First-principles data

When HgMg₂Se₂Te [P3m1] is calculated with B3PW91, the calculated electronic band gap is 1.5 eV.
When V_{Te}⁰ in a sheet of TeAsCl (36-site supercell) is calculated with DFT (r2SCAN) (remark: doubtful), the ionization potential is 6.3 eV.
When a Rb substitutional on Li (3-fold site) in anticotunnite Li2O (1-in-32 replacement) is calculated with r²SCAN+rVV10, the energy of substitution is 4.0 eV.
We ran DFT (LDA) on the (110) surface of Cu₂HgGeS₂Te₂ [Fmm2] (8.7 Å slab) (remark: doubtful: the cells may differ in a second way, such as a distortion that only some of them made, so their differences needn't come from the stated change) and found that its ionization potential is 4.8 eV.
When Hᵢ⁰ in Ti₅C₃P₂ [R3̄m] (40-site supercell) is calculated with hybrid DFT (HSE06), the density of states N(E) averaged over approximately E_F ± 0.4 eV is 0.282 states/eV per atom.
We ran r²SCAN+SOC on the (001) surface of TaNb₂W₈ [C2/m] (13.7 Å slab) and found that its density of states N(E) averaged over approximately E_F ± 0.2 eV is 0.633 states/eV per atom.
When a neutral In vacancy (next to 4 Sb and 2 Te) in In2SbTe [P4/mmm] (32-atom cell, from the pure elements) is calculated with DFT (PBEsol) (remark: doubtful), the formation energy E_f is 1.0 eV.
When Y₂InN [Cmcm] is calculated with r²SCAN+D3(BJ), the calculated electronic band gap is 0.0 eV.
We ran r²SCAN+rVV10 on Ag substituting for Cu in Mg5CuO6 [C2/m] (1 in 4) (remark: doubtful: a missing or small moment may come from starting with too little spin, or none) and found that its net spin magnetic moment per cell is 2 Bohr magnetons.
We ran SevenNet-0+D3(BJ) (machine-learned potential) on Ru_{Ge} in germanium disulfide [P4₂/nmc] (1 of 8 replaced) and found that its energy of substitution is 0.9 eV.
We ran PET-OMAD-S (machine-learned potential) on Cs₂Y₂S₃Te [P3m1] and found that its average volume per atom is 30 Å^3/atom.
We ran DFT (PBEsol) on the (110) surface of MoRu₂Ni₂ [I4mm] (5.5 Å slab) and found that its density of states N(E) averaged over approximately E_F ± 0.2 eV is 1.314 states/eV per atom.
When the (0001) surface of Ir2Pt [P-3m1] (13.4 Å film) is calculated with DFT (r2SCAN), the mean nearest-neighbour distance is 2.707 Å, the slab thickness d between the centres of the outermost atoms is 11.10 Å and the shortest interatomic distance is 2.677 Å.
We ran PET-MAD-S 1.6 (machine-learned potential) on HgZn₃Se₃Te [Pm] and found that its ΔE_f is -0.6 eV/atom.
We ran optPBE-vdW on Mg₃PtPd [Cmcm] (remark: doubtful: it includes the strain energy of another functional's geometry) and found that its ΔE_f is -0.7 eV/atom.
We ran DFT (r2SCAN) on Sr2Pb4TeSe5 [C2] and found that its average volume per atom is 31 Å^3/atom.